First-principles data

PET-OMat-S (machine-learned potential) gives v_Mo[0] in MoVSe₄ (Pmma, No. 51) (24-atom simulation cell, with respect to the elemental phases) (remark: doubtful: it includes the strain energy of another functional's geometry) a defect formation energy of 4.04 eV.
DFT-r2SCAN predicts that V_Se[0] (site 2 of 4) in Ge₆SSe₄Te (P1, No. 1) (24-atom simulation cell, with respect to the elemental phases) (remark: doubtful: it includes the strain energy of another functional's geometry) has a defect formation energy of 1.60 eV.
DFT-PBEsol gives Y3In3SeS5 (Cm) a hole mass (harmonic mean over directions) of 0.294 m_e, a shear modulus (Hill average) of 21.29 GPa, a Young's modulus (Hill average) of 54.07 GPa, a highest zone-centre vibration of the computed cell of 255.7 cm⁻¹, an energy of mixing from YInSe2 and YInS2 in the R3m structure of 0.370 meV/atom and a Poisson's ratio (Hill average) of 0.270.
DFT-PBEsol predicts that CoNi3 (R-3m) has a density of states within about 0.2 eV of the Fermi level of 1.222 states/eV per atom, a mean Fermi velocity of 2.957 10⁵ m/s, a spin polarisation near the Fermi level of -72.86 % and a largest spin moment on one atom of 1.688 μB. In experiments on CoNi3 (Fm-3m), the ordered moment is 1.9 μB (for Co, neutron diffraction).